| Formula | Symmetry | System | Functional | Remark | Result |
|---|---|---|---|---|---|
| Al<sub>2</sub>O<sub>3</sub>(0001) (α phase, bare surface) | - | etch step HBr(g) → Br (on 1 Al) + H (on 1 O) (HBr splitting its H-Br bond, starting over Al and O), A = 1.37 nm² per surface cell | r2SCAN+rVV10 | not checked against measurements | energy of reaction, separated reactants to product -2.14 eV; ΔE<sub>rxn</sub> for the same dissociation from isolated reactants to the lowest-energy product located (not necessarily the bonding shown in the equation) -2.25 eV |
| (Al2Ga)≡N• dangling bond near the SiO<sub>2</sub>/polar Al<sub>0.25</sub>Ga<sub>0.75</sub>N interfaces | - | 0.8 Å into the Al0.25Ga0.75N from interface 2, the N face, (000-1), of Al0.25Ga0.75N against SiO2, total charge 0, reaction: N• + H2 → N-H + H | r2SCAN+rVV10 | one path at one site in one model; not checked against measurements | activation energy of the forward reaction 0.05 eV; barrier height for the reverse reaction 0.56 eV; reaction energy ΔE<sub>r</sub> (E<sub>FS</sub> − E<sub>IS</sub>) -0.51 eV |
| water-solvated [Cu(C<sub>2</sub>H<sub>8</sub>N<sub>2</sub>)(OH)] complex | - | T-shaped, singlet, ligand bound by 2 amine N; ligand, in any protonation state: ethylenediamine | B3LYP-D4/C-PCM with 12 explicit outer waters | - | d<sub>av</sub>(Cu–N_amine) 2.143 Å; mean Cu–OH bond distance 1.918 Å; number of H-bonds donated by the solute to the outer waters 4; number of hydrogen bonds donated to the solute by outer-shell water molecules 3 |
| loss of one Br ligand from Al(CH<sub>3</sub>CH(CH<sub>2</sub>)CH<sub>3</sub>)Br<sub>2</sub>* to form Al(CH<sub>3</sub>CH(CH<sub>2</sub>)CH<sub>3</sub>)Br* + Br* on γ-TiAl(110) (Al-terminated) | - | - | harmonic transition-state theory on rev-vdW-DF2 | this method missed its lab check on barriers | log₁₀ of the forward rate constant k<sub>f</sub> (s⁻¹) at 200 °C 11.5; log₁₀ of the forward rate constant k<sub>f</sub> (s⁻¹) at 300 °C 11.7; log₁₀ of the forward rate constant k<sub>f</sub> (s⁻¹) at 400 °C 11.9; log10 of the site-normalized backward rate constant in s⁻¹ at unit coverages, 300 °C 12.3; common logarithm of the reaction probability per molecule striking the surface from the gas at 300 °C 0.0 |
| Mo | Im-3m | atomic chlorine adsorbed on the (110) surface, unreconstructed, with the step along [1-11], on the vicinal (5 4 -1) surface with terraces 11.5 Å wide, one Cl per 8.1 Å of step, with Cl at the step, bonded to 2 Mo of the terrace and 1 Mo of the step's edge | PBEsol | - | height relative to the unrelaxed step edge 1.83 Å; lateral offset from the unrelaxed step edge toward the lower terrace -1.69 Å; d<sub>min</sub>(Cl-Mo) 2.48 Å |
| baddeleyite-type HfO<sub>2</sub> | - | C substitutional on O paired with a Sn substitutional on Hf (C<sub>O</sub>–Sn<sub>Hf</sub>), charge +4, at a 3-fold site of O, C1 symmetry, atom: the defect's C, with 3 O and 1 Hf as neighbours | r2SCAN | - | largest eigenvalue of the on-site force-constant matrix (all other atoms held fixed) 76.3 eV/Å²; on-site IFC (intermediate axis, other atoms fixed) 60.6 eV/Å²; lowest eigenvalue of the single-atom Hessian (all other atoms frozen) 20.9 eV/Å² |
| amorphous InGaZnO_x (In/Ga/Zn molar ratio 1/1/4) | - | Zn atom (bonded to 4 O; to 5 O without the defect; 2.48 Å from the defect) at an O vacancy (charge +2; the missing O was bonded to 1 In and 3 Zn; nearest metals In at 1.6 Å, Zn at 2.5 Å, Zn at 2.5 Å, Zn at 2.7 Å and Ga at 3.0 Å) | r2SCAN | not checked against measurements; a learned potential made the glass; without the cell's charged background, about 0.2 eV higher per unit of positive charge; with the core hole its sign may differ | Zn 1s binding energy shift in the initial-state approximation, relative to the Zn mean in the pristine film 0.17 eV; initial-state Zn 1s core-level shift (CLS) from the same atom's binding energy in the pristine structure 0.18 eV |
| ring-C6 adsorbed on Ni/Si-terminated NiSi(111) | - | ring-C6: a ring of bare carbon atoms | r2SCAN+rVV10//rev-vdW-DF2 | the same calculation in rev-vdW-DF2 missed its lab check; the surface itself rearranges | formation energy referenced to gas-phase CH<sub>4</sub> and H<sub>2</sub> 11.38 eV |
| Nb | Im-3m | off-center F_Nb | RPBE | not checked against measurements | formation energy relative to the most stable F site 0.98 eV |
| amorphous MoO3 with 4.1 OH per nm² (a model of molybdenum's native oxide) | - | reaction HfCp2Cl2 → Hf(C5H5)2Cl* + Cl* (HfCp2Cl2 = dichlorobis(cyclopentadienyl)hafnium), 1.46 nm² cell, gas at 10 Pa | transition-state theory on r2SCAN+rVV10 | this method missed its lab check on sticking probabilities; a higher saddle may lie on the way; no saddle was found; one patch of a glass that a learned potential made; the product can fall back, so it assumes a further step that takes 1 s; with estimated vibrations | log10 of the net rate per site in s⁻¹ at 150 °C, ignoring competing reactions -0.2; log10 of the net rate per site in s⁻¹ at 250 °C, ignoring competing reactions -3.0; log10 of the net rate per site in s⁻¹ at 350 °C, ignoring competing reactions -4.8; log10 of the net rate per site in s⁻¹ at 450 °C, ignoring competing reactions -6.2 |
| reaction Ta(SH)<sub>2</sub>(g) + e⁻ → Ta(SH)(g) + SH⁻(g) | - | - | CCSD(T)//ωB97X-D3(BJ) | not checked against measurements; a ground state's spin is unsure | thermodynamic threshold energy at 0 K 1.74 eV |
| Ta<sub>4</sub>N<sub>5</sub> | I4/m | Co substitutional on N (Co<sub>N</sub>), lowest-energy inequivalent site | RPBE on r2SCAN geometries | not checked against measurements | E<sub>sol</sub>(Co) vs. bulk Co and N<sub>2</sub> 2.79 eV |